DFT results

According to r2SCAN+U, Ba2LaMoO6 (P21/c) has a density-of-states mass of conduction electrons of 0.86 m0, a conduction band effective density of states Nc at 300 K of 2e+19 cm⁻³, a gap to the next-higher conduction band in the same spin channel of 0.00 eV, a spin splitting between the conduction band edges of 0.48 eV, a hole effective mass of 5.3 m0 and a mh* (DOS) of 8.0 m0.

According to r2SCAN+U, Na3TiCl6 (P21/c) has a density-of-states mass of conduction electrons of 3.6 m0, a conduction band effective density of states Nc at 300 K of 1.7e+20 cm⁻³, a gap to the next-higher conduction band in the same spin channel of 0.00 eV, a spin splitting between the conduction band edges of 0.66 eV, a hole effective mass of 11 m0 and a mh* (DOS) of 8.0 m0.